Computed values

GeSiN2O (Cc, #9), -1.5% biaxial strain in the (001) plane | DFT-PBE | energy difference ΔE with respect to the unstrained lattice 4.984 meV atom⁻¹ | average of the two in-plane principal stresses (tension taken as positive) -3.674 GPa
ordered Al2BiAs0.5Sb0.5 (P-42m, #111) | DFT-PBEsol | harmonic average of the effective mass of holes over crystal directions 0.066 m_0 | modulus of rigidity (Hill average) 27.38 GPa | Young's modulus E in the Hill approximation 69.80 GPa | second-order elastic constant C11 76.68 GPa | second-order elastic constant C12 39.50 GPa
KLaHf2O6 (I-42m, #121), +3% uniaxial strain along [001], other dimensions held | vdW-DF | energy difference ΔE with respect to the unstrained lattice 10.65 meV atom⁻¹ | σ (uniaxial, tension positive) 7.875 GPa
layered lithium niobite, +2% biaxial strain in the (11-20) plane | AM05 | theoretical lowest direct bandgap 1.470 eV
InGaAlN3 (P3m1) | PET-MAD-S 1.6 (machine-learned potential) | modulus of rigidity (Hill average) 85.80 GPa | Young's modulus E in the Hill approximation 221.7 GPa | second-order elastic constant C11 302.0 GPa | second-order elastic constant C12 120.6 GPa | second-order elastic constant C13 101.4 GPa | second-order elastic constant C33 347.7 GPa
TiBr2, sheet | r2SCAN+rVV10 | harmonic average of the effective mass of holes over crystal directions 2.071 m_0
CaPb2Zr3O9 (P4mm, #99), -1% biaxial strain in the (001) plane | revTPSS | theoretical energy band gap 2.56 eV
Ba3ZrTi2O9 (Pmm2, #25), +2% uniaxial strain along [001] | DFT-r2SCAN | lattice constant a 4.063 Å | b-axis lattice constant 12.04 Å | unit-cell edge length c 4.242 Å | ρ 5.944 g cm⁻³ | mean nearest-neighbour (NN) spacing 2.122 Å | shortest bond length from O to its first coordination sphere 1.817 Å